Computed values

Calculations on the gas-phase formation of Si(CH3)3(OCHO) and H2 from SiH(CH3)3 and HCOOH by protonolysis with ωB97X-D3(BJ) yield a reaction entropy change ΔS at 298 K and a pressure of 1 bar of -40.0 J/(mol K) and a reaction zero-point energy change ΔE_ZPE of -19.3 kJ mol⁻¹.
Calculations on antipolar orthorhombic (Pbca) HfO2 with Ca on 3.12% of the cation sites and compensating vacancies on 1.56% of the O sites (stress-free, one quasi-random Hf31CaO63 cell) with r2SCAN+rVV10 yield a mean net Bader charge of Ca of 1.58 e, a mean net Bader charge of Hf of 2.73 e and a mean net Bader charge of O of -1.37 e.
Calculations on a Zn atom (neighbours O at 1.94, 2.04 and 2.06 Å; nearest metal Ga at 2.88 Å; 1.97 Å from the defect) at an O vacancy (charge +1; the missing O was bonded to 1 In, 1 Ga and 2 Zn; nearest metals Ga at 1.9 Å, Zn at 2.0 Å, Zn at 2.3 Å, In at 2.5 Å and Zn at 3.0 Å) in a-InGaZnO4 (cooling rate 3 K/ps) with r2SCAN meta-GGA (remark: a learned potential made the glass; this form is never the stable one in HSE06) yield a s contribution to the local spin moment in the PAW sphere of 0.031 electrons, a p spin population ρp inside the atom's PAW sphere of 0.033 electrons and a d-orbital spin population in the atom's PAW sphere of 0.008 electrons.
Calculations on a Si interstitial in beta-silicon nitride (Cs geometry, charge q = -1) with HSE06 at r2SCAN's lattice yield a silicon–nitrogen bond distance in the defect center of 2.085 Å.
Calculations on heavily doped SiGe (F-43m) with 3.12% substitution of Ge by Sb ([Sb] = 7.3×10²⁰ cm⁻³) (ordered alloy, neutral dopants in a periodic supercell, undoped r2SCAN lattice parameters, without SOC) with r2SCAN meta-GGA (remark: not checked against measurements) yield a carrier group velocity at the Fermi surface divided by that of the pristine host band, corrected for the array's zone folding of 1, a band-unfolding weight on the Fermi surface of 94 %, a Sb contribution to the band at the Fermi level of 5.2 % and a fraction of the band on the replaced host atom prior to doping, at the Fermi surface of 1.6 %.
With r2SCAN+rVV10//PBE0-D3(BJ), we obtain for the gas-phase reaction SiH3OCH3 → SiHOCH3 + H2 (remark: the same calculation in ωB97M-V missed its lab check on main-group barriers) a single-step activation enthalpy at 298 K of 246.6 kJ mol⁻¹.
Calculations on the aqueous Si(OH)3-CH2SiH3 + HF reaction (Si-C cleavage, SiC or SiCO cluster model) (1 further explicit water, etchant at 1 mol/L, dissociative path) with LC-ωPBE-D3(BJ)/SMD//B3LYP-D4 (remark: this method missed its lab check) yield a maximum Gibbs energy rise from the reactants or any minimum to a later transition state at 25 °C of 164.7 kJ mol⁻¹ and a common logarithm of the transition-state theory (TST) rate per bond per second in 1 molar etchant at 25 °C of -16.1.
With LC-ωPBE-D3(BJ)/SMD//B3LYP-D4, we obtain for the aqueous cleavage of the Ga-P bond of Ga(OH)2(H2O)-PH2 (a cluster model of GaP) by OH⁻ (6 further explicit waters, etchant at 1 mol/L, hydrolysis) (remark: this method missed its lab check; in ωB97M-V/SMD it lies below a neighboring minimum, so is no barrier from that side; includes the metal's uptake of water; the metal may hold too few waters) a ΔG of TS2 vs. separated reactants (H transfer, 25 °C) of 17.0 kJ mol⁻¹.
Calculations on dissociative electron attachment to gas-phase CoCl2(OH2) giving CoCl(OH2)⁻ (a weakly bound complex of fragments) + Cl with ωB97M-V//ωB97X-D3(BJ) (remark: not checked against measurements; a ground state's spin is unsure) yield a thermochemical threshold at 0 K of 3.09 eV.
With r2SCAN+rVV10, we obtain for a free-standing (10-10) film of 6 cation layers cut from wurtzite (P63mc) ZnO (2×1 cell, with 2 × (O replaced by 2 F) on each face per 34 Å² cell) (remark: not checked against measurements) an average bond length d_avg of surface O coordinated to 4 metal atoms of 2.00 Å and a mean net Bader charge of surface O coordinated to 4 metal atoms of -1.25 e.
Calculations on a single Cu atom adsorbed on the Ir(111) surface at 1/4 ML C coverage with RPBE (remark: not checked against measurements; the added element's arrangement is assumed) yield an adatom migration barrier for hopping in the most favorable direction of 0.761 eV.
Calculations on SiMe3(NMe2) adsorbed on TiN(111), with a full layer of O in the places of the next N, and H on one O in three (adsorbed as the whole molecule, 1.08 per square nanometre) with r2SCAN+rVV10 (remark: an idealized termination) yield a substrate deformation energy E_def,sub of 0.29 eV, an E_def(adsorbate) of 0.10 eV, an adsorbate-surface interaction energy relative to the deformed fragments of -1.59 eV and an E_ads,nl (nonlocal dispersion part of the adsorption energy) of -0.54 eV.
Calculations on a gain peak (mostly the umbrella of CH3 bonded to Al) in the infrared difference spectrum (after less before, reacting groups only, field normal to the surface, 20 cm-1 line width) of the step Si-H* + AlMe3 → Si-AlMe2* + CH4 on H–Si(100)(2×1) with one Si–H bond per dimer atom (cell area 1.2 nm²) with r2SCAN+rVV10 (remark: not checked against measurements; this method's intensities are noisy on Si and Ge, and weak ones by twofold or more; the product may have lower forms) yield an increase in IIR per cell, reported as one line of the same peak amplitude of 12 km/mol.
Calculations on an isolated neutral S–Ge atom pair (lowest state identified, atoms colliding head-on, vs. initial relative kinetic energy) with scalar-relativistic LDA (remark: not checked against measurements) yield a closest-approach distance at 1000 eV of 0.501 Å and a closest-approach distance at 3000 eV of 0.3313 Å.
Calculations on the gas-phase ligand exchange Ti(N(CH3)2)2Cl2 + AlH3 → TiH(N(CH3)2)Cl2 + AlH2(N(CH3)2) with ωB97M-V//ωB97X-D3(BJ) (remark: not checked against measurements) yield a ΔH of reaction at 298 K of 22.0 kJ mol⁻¹, a ΔGr at 1 bar and 100 °C of 12.9 kJ mol⁻¹, a ΔGr at 1 bar and 200 °C of 9.8 kJ mol⁻¹, a ΔGr at 1 bar and 300 °C of 6.5 kJ mol⁻¹ and a ΔGr at 1 bar and 400 °C of 3.2 kJ mol⁻¹.
With r2SCAN meta-GGA, we obtain for a Zn atom (bonded to 4 O; 3.08 Å from the defect) at interstitial H (charge -1; as H on metal; nearest metals Zn at 1.7 Å, In at 2.0 Å, Zn at 2.4 Å, Zn at 3.1 Å and Ga at 3.3 Å) in amorphous In-Ga-Zn-O (In:Ga:Zn = 1:1:4) (remark: such values missed their lab check; a learned potential made the glass; usually not the lowest form at this charge) a zinc-67 quadrupolar coupling C_Q of -10.7 MHz and an EFG asymmetry parameter η of 0.50.
Calculations on the reaction hfac* → CHC(CF3)O* + CF3CO* on Ru(0001) (hfac: hexafluoroacetylacetonate) with rev-vdW-DF2 yield a C···C distance in the TS, breaking bond of 1.85 Å, a magnitude of the TS imaginary frequency with the slab atoms held fixed of 342 cm⁻¹, a Bader charge on the adsorbate in the transition state (net) of -1.31 e and a ΔE_ZPE‡ for the forward reaction of -0.09 eV.
With HISS, we obtain for a Zr vacancy defect in monoclinic zirconia (space group P21/c) (total spin moment of 1 μB in the -3 charge state and 0 μB in the -4 charge state) (remark: one charge is never the lowest (negative U); such values missed their lab check) a PL FWHM (0 K, electron capture, initial charge -3) of 0.67 eV.
Calculations on C on O's site in hexagonal La2O3 (space group P-3m1) (charge -1, spin 1/2, on the O site with 6 La at a mean 2.73 Å, about D3d symmetry, nucleus: C with 6 La at 2.73 to 2.74 Å, part of the defect and with the most spin) with r2SCAN on HSE06 geometries (remark: in a test radical the isotropic part was over 25% off the all-electron value) yield a ¹³C Fermi contact term a of 77.9 MHz and a dipolar ¹³C hyperfine coupling constant T (A∥ = a_iso + 2T) of 57.0 MHz.
Calculations on an isolated pair of neutral Ti and Ir atoms (lowest electronic state found, the interaction energy over the bare nuclei's repulsion) with scalar-relativistic r2SCAN (remark: not checked against measurements; r2SCAN's free Ti atom has a configuration that isn't the lowest in CCSD(T); lacks spin-orbit coupling, which matters here) yield a screening function φ(1 Å) of 0.00541, a screening function φ(1.1 Å) of 0.00349, a screening function φ(1.2 Å) of 0.00216, a screening function φ(1.3 Å) of 0.00125, a screening function φ(1.4 Å) of 0.000625 and a screening function φ(1.5 Å) of 0.000207.
Calculations on the cleavage of the Si–O bond by aqueous H2F3⁻ in the Si(OSiH3)F2-OSiH3 cluster model of SiO2 (3 extra explicit H2O, [etchant] = 1 M, associative pathway) with ωB97M-V/SMD//B3LYP-D4 (remark: this method missed its lab check) yield a third-intermediate (adduct) electronic energy relative to the reactants at infinite separation of -93.6 kJ mol⁻¹, a relative electronic energy of TS4 (Si–O bond breaking, separated reactants set to zero) of -70.9 kJ mol⁻¹ and an Eel(product complex) − Eel(separated reactants) of -87.6 kJ mol⁻¹.
Calculations on B2 HgLi (relaxed using the r2SCAN functional) with HSE06 + Boltzmann transport with a constant mean free path (remark: not checked against measurements) yield a three-axis-averaged transverse orbital Δρ/ρ(0) at Bℓ = 100 T nm (ℓ the mean free path) of 0.40 %, a three-axis-averaged transverse orbital Δρ/ρ(0) at Bℓ = 1000 T nm (ℓ the mean free path) of 18 %, a three-axis-averaged longitudinal orbital magnetoresistance at Bλ = 100 T·nm of 0.15 % and a three-axis-averaged longitudinal orbital magnetoresistance at Bλ = 1000 T·nm of 5.9 %.
Calculations on SiH3I adsorbed on Si-terminated HfSi(210) (axes b < c < a) with optB88-vdW//rev-vdW-DF2 (remark: the same calculation in rev-vdW-DF2 missed its lab check on binding energies; some starts fell apart, so it may be short-lived) yield a harmonic ΔG_ads at 200 °C, 10 Pa of -0.63 eV, a harmonic ΔG_ads at 300 °C, 10 Pa of -0.37 eV and a harmonic ΔG_ads at 400 °C, 10 Pa of -0.11 eV.
With transition-state theory on ωB97M-V//r2SCAN+rVV10 (no better than guessing on published processes), we obtain for the initial uptake of tetrakis(dimethylamido)hafnium after the inhibitor butanethiol (100 Pa; a layer with a one-molecule gap in each cell wherever it stays) on Si0.5Ge0.5(100)-(2×1), with one H on each dimer atom versus amorphous HfO2 with 6.7 OH per nm² (precursor pressure at the surface 10 Pa) (remark: r2SCAN+rVV10 missed its lab check on sticking probabilities; first steps on ideal surfaces, not a film's selectivity; one patch of a glass that a learned potential made; this approach missed its lab check on selectivity; uptake on H-terminated SiGe may be too low; uptake on HfO2 is rough) a log10 of the uptake rate on H-terminated SiGe over that on HfO2 (150 °C) of -4.4, a log10 of the uptake rate on H-terminated SiGe over that on HfO2 (250 °C) of -4.8 and a log10 of the uptake rate on H-terminated SiGe over that on HfO2 (350 °C) of -4.9.